DFT results

With PBEsol, we obtain for the (010) surface plane of C3 Ge1 Si3 Sn1 (Amm2) (film 6.9 angstroms in thickness) (remark: doubtful) a N(E) within ~0.2 eV of E_F of 0.410 states/eV per atom.
Calculations on the (100) surface plane of Au2 Mg1 Sc2 (P4/mbm) (film 11.5 angstroms in thickness) with r²SCAN+D3(BJ) (remark: doubtful: the cells may differ in a second way, such as a distortion that only some of them made, so their differences needn't come from the stated change) yield a N(E) within ~0.2 eV of E_F of 0.703 states/eV per atom.
Calculations on Bi2 C1 Sc2 Ti2 (I4/mmm) with mBEEF yield a N(E) within ~0.2 eV of E_F of 0.712 states/eV per atom.
Calculations on the (100) surface of MnZn2N3 (Cmc21) (9.4 Å film) with WC (remark: not the ground state) yield a N(E) within ~0.2 eV of E_F of 0.249 states/eV per atom, a spin polarisation in the vicinity of the Fermi level of -13.13 % and a largest atomic spin magnetic moment of 1.597 Bohr magnetons.
Calculations on the (10-10) surface plane of Mn4 Nb1 Zr1 (P-3m1) (film 4.2 angstroms in thickness) with PBEsol yield a N(E) within ~0.2 eV of E_F of 1.452 states/eV per atom, a spin polarisation in the vicinity of the Fermi level of 7.82 % and a largest atomic spin magnetic moment of 3.003 Bohr magnetons.
Calculations on a (110)-cut slab of Al2 Mn1 V1 (≈12 Å thick, Al → Si substitution at the outermost Al sites) with PBEsol (remark: doubtful) yield a N(E) within ~0.2 eV of E_F of 0.458 states/eV per atom, a spin polarisation in the vicinity of the Fermi level of -55.68 % and a largest atomic spin magnetic moment of 1.578 Bohr magnetons.
Calculations on Cu2 Ni1 Sc3 (Cmmm) with PBEsol yield a N(E) within ~0.2 eV of E_F of 0.710 states/eV per atom, a Voigt–Reuss–Hill shear modulus of 44.46 GPa, a Hill-averaged Young's modulus of 116.9 GPa, a Voigt-Reuss-Hill Poisson ratio ν_VRH of 0.314, a longitudinal sound speed in the polycrystalline material of 5.455 km s⁻¹ and a polycrystalline shear wave velocity of 2.838 km s⁻¹.
With r2SCAN, we obtain for the (110) surface plane of Al1 Ca2 Sr1 (P4/mmm) (film 5.3 angstroms in thickness) a N(E) within ~0.2 eV of E_F of 0.871 states/eV per atom.